First-principles data

[r2SCAN+rVV10] PbRb6Cl8 [R-3]: me* = 2.60 m_0